Compound; Space group; Case; Theory; Result; expt.
tetragonal Be12 Ta1; #139; -; PBEsol; "lattice constant a 7.275 Å; lattice constant c 4.195 Å; density 4.324 g/cm³; mean distance to the nearest neighbour 2.156 Å"; a = 7.334, c = 4.267 Å (ThMn12 type), density = 4.2 g/cm³ (ceramic, 298 K)
L10 AuCu; #123; (001) plane strained biaxially by +1%, remaining dimensions unchanged; PBEsol; "density of states within about 0.2 eV of the Fermi level 0.300 states/eV per atom; mean in-plane stress, positive in tension 3.486 GPa"; -
diamond cubic Sn; -; -; LAK; density of states within about 0.2 eV of the Fermi level 0.036 states/eV per atom; -
Co2NiGe6; P-3m1; -; MS2; density of states within about 0.2 eV of the Fermi level 0.312 states/eV per atom; -